RuRh4Pt4, (100) film, about 8 Å thick (on the ordered crystal's own axes)
functional: HSE
theoretical bandgap energy: 0.00 eV

V7Co in I4/mmm, tetragonal, (1 0 0) surface, 10.3 Å thick
functional: r²SCAN
mean nearest-neighbour (NN) spacing: 2.463 Å
distance between the top and bottom atomic planes of the slab: 8.308 Å
shortest interatomic distance: 2.350 Å

ScFeZn4 in F-43m, cubic, neutral Sc vacancy defect (Vac_Sc), 24 atoms per supercell
functional: PBEsol+DMFT
long-time d-shell moment in the paramagnet (maximum over sites): 1.927 Bohr magnetons
maximum instantaneous local moment of a d shell: 2.328 Bohr magnetons

Pb6Sn2Se7Te in Pm, monoclinic, Sb-for-Se substitution (Sb_Se) (site 4 of 7), 1/14 substitution
functional: r²SCAN
lattice parameter a: 10.68 Å
unit-cell edge length b: 4.356 Å
c: 10.91 Å
doped-site bond distance d_avg, averaged over the 6 nearest neighbours: 3.116 Å
volume change per atom: 0.177 %

NaBGeO4 in I-4, tetragonal, (1 0 0) surface, 9.6 Å thick
functional: HSE
theoretical direct band gap: 3.796 eV

NbCuSe2 in P63mc, neutral Nb vacancy, 32-atom cell, from the pure elements
functional: MS1
remark: doubtful: it includes the strain energy of another functional's geometry
E_f: 3.06 eV

MnRuIn2Sn2 in P42_12, tetragonal
functional: GGA-PBEsol
mass per unit volume: 8.886 g/cm^3
mean nearest-neighbour (NN) spacing: 2.730 Å
lattice parameter a: 6.553 Å
c: 5.423 Å
Ru–neighbour distance averaged over the 10 closest atoms: 2.771 Å
Mn–neighbour distance averaged over the 10 closest atoms: 2.771 Å

GaNbO4 in I4_1md, tetragonal, (1 1 0) surface, 7.0 Å thick
functional: HSE
mean nearest-neighbour (NN) spacing: 1.873 Å
distance between the top and bottom atomic planes of the slab: 6.588 Å
shortest interatomic distance: 1.819 Å

delafossite CuInO2, Pd-for-Cu substitution (Pd_Cu), 1/7 substitution
functional: BEEF-vdW
theoretical HOMO-LUMO energy gap ΔE_HL: 0.000 eV

double perovskite Sr2CoNbO6 in Fm-3m, cubic, La-for-Sr substitution (La_Sr), 1/8 substitution
functional: WC
remark: doubtful: the cells may be in different spin or electronic states, so their differences needn't come from the stated change
total spin moment m_s of the cell: 13 Bohr magnetons

KCuCl2, (11-20)-oriented slab, slab thickness of about 10 Å, indexed in the ordered cell, K atoms nearest the surface replaced with Cs
functional: HISS
theoretical bandgap energy: 5.33 eV

SrMg2PtGe in I4mm, (100) surface, 6.6 Å film
functional: optB86b-vdW
near-Fermi-level density of states (DOS, window half-width ≈ 0.2 eV): 0.604 states/eV per atom

IrB3 in P-6m2, hexagonal
functional: HSE
near-Fermi-level density of states (DOS, window half-width ≈ 0.2 eV): 0.292 states/eV per atom
average v_F: 7.427 10⁵ m/s

AgBSe2 in P-1, triclinic, freestanding sheet, 1-layer-thick film
functional: N12-SX
electron affinity: 3.54 eV

Be3HgTeS3 in R3m
functional: GGA-PBEsol
atomic volume: 18.5 Å³/atom

GeS2 in I-42d, Cd substituting for Ge, 1 in 10
functional: optB86b-vdW
remark: doubtful: it includes the strain energy of another functional's geometry
substitutional energy: 2.12 eV

YCo4Ni8 in C2/m, monoclinic, neutral Co vacancy defect (Vac_Co), 26 atoms per supercell
functional: HISS
near-Fermi-level density of states (DOS, window half-width ≈ 0.4 eV): 0.231 states/eV per atom
degree of spin polarisation around E_F: -0.53 %
total spin moment m_s of the cell: 25.55 Bohr magnetons
maximum local spin moment: 2.214 Bohr magnetons

CaPdPtAu4 in I-4m2, tetragonal
functional: r2SCAN-L
atomic volume: 19.0 Å³/atom

LaAlGe2 in Cmcm, orthorhombic, (0 0 1) surface, 7.1 Å thick
functional: LDA
remark: doubtful
near-Fermi-level density of states (DOS, window half-width ≈ 0.2 eV): 0.374 states/eV per atom

Ti2Sn3Se10 in P-1, triclinic, Al-for-Sn substitution (Al_Sn) (site 2 of 2), 1/6 substitution
functional: HSEsol
near-Fermi-level density of states (DOS, window half-width ≈ 0.4 eV): 0.254 states/eV per atom

Y2CuAgSe4 in Pm
functional: r²SCAN
mass per unit volume: 5.604 g/cm^3
mean nearest-neighbour (NN) spacing: 2.614 Å
lattice parameter a: 6.657 Å
unit-cell edge length b: 4.140 Å
c: 7.153 Å
lattice angle β of the conventional cell: 90.00 deg

Sr7Ag3 in P63mc
functional: r²SCAN
near-Fermi-level density of states (DOS, window half-width ≈ 0.4 eV): 0.850 states/eV per atom

Fr2PoCl4Br2 in I4/mmm, (101) surface, 12.4 Å film
functional: HSE12
theoretical direct band gap: 4.324 eV

Sn2GeSi3N8 in Cm, monoclinic, C-for-N substitution (C_N) (site 1 of 6), 1/16 substitution
functional: TM
remark: doubtful: it includes the strain energy of another functional's geometry
substitutional energy: 3.08 eV